crystal, space group, system, theory, remark, result
Cu2Pt7, "P-31m, #162", "neutral B interstitial, 27-atom cell, Pt-rich", DFT (r2SCAN), -, defect formation energy -0.08 eV
Al2Mg2Se3Te2, "P-3m1, #164", "neutral antisite Al on the Mg sublattice, 36-atom cell", HSE06+D3(BJ), doubtful, computed widest gap near the Fermi level 1.971 eV; net spin moment of the cell 0.500 μB; largest spin moment on one atom 0.023 μB
FeP2Ru, "Pmc21, #26", -, DFT (PBEsol), -, lattice constant a 3.046 Å; lattice constant b 5.962 Å; lattice constant c 5.295 Å
Ga3Al4P3Sb4, Cm, "neutral Ga vacancy (next to 2 P and 2 Sb), 42-atom cell", hybrid DFT (HSE06), -, computed widest gap near the Fermi level 0.774 eV; computed gap between filled and empty levels 0.000 eV